Hf on Ta's site in amorphous Ta50C25N25, mean over sites / DFT-r2SCAN (remark: not checked against measurements; a learned potential made the glass) / site-substitution energy against elemental bulk Hf and Ta: -0.60 eV
substitutional H at a top-layer Si site of the Si/Ti-terminated TiSi(210) surface, axes b < c < a, H sits at the side of the vacancy, whose formation is included / rev-vdW-DF2 (remark: this method missed its lab check on pure metals) / substitution energy of H for Si, H from gaseous ½ H2, Si returned to solid Si: 1.62 eV / ΔE_seg (this site minus the equivalent site at 5.0 Å depth): -0.22 eV